DFT results

compound & symmetry & functional & result \\
\hline
GaMoRu2 & P4/mmm, tetragonal & r2SCAN meta-GGA & Ga 4p orbital occupancy per atom 2.1; occupied Ga 4p band center relative to the Fermi level -4.27 eV \\
Co12U6Ge4C & Im-3m, cubic & r2SCAN meta-GGA & U 6d orbital occupancy per atom 3.2; U 5f orbital occupancy per atom 2.8; occupied U 5f band center relative to the Fermi level -1.36 eV; Co 3d orbital occupancy per atom 7.8; occupied Co 3d band center relative to the Fermi level -2.43 eV; Ge 4s orbital occupancy per atom 1.2 \\
Al2CuTa3C & Fd-3m, cubic & r2SCAN meta-GGA & Ta 5d orbital occupancy per atom 4.0; occupied Ta 5d band center relative to the Fermi level -3.05 eV; Cu 3d orbital occupancy per atom 9.7; occupied Cu 3d band center relative to the Fermi level -4.10 eV; Al 3p orbital occupancy per atom 2.5; occupied Al 3p band center relative to the Fermi level -3.81 eV \\
Sn2AuNi & Pmmn, orthorhombic & r2SCAN meta-GGA & Ni 3d orbital occupancy per atom 9.0; occupied Ni 3d band center relative to the Fermi level -1.97 eV; Au 5d orbital occupancy per atom 9.6; occupied Au 5d band center relative to the Fermi level -4.74 eV; Sn 5s orbital occupancy per atom 1.6; occupied Sn 5s band center relative to the Fermi level -7.39 eV \\